Computed values

| crystal | symmetry | theory | formation energy from the elements [eV/atom] |
|---|---|---|---|
| lithium metavanadate (LiVO3) | #2 | r²SCAN | -2.53 |
| Ga24PdB7N32 | #1 | r²SCAN | -0.53 |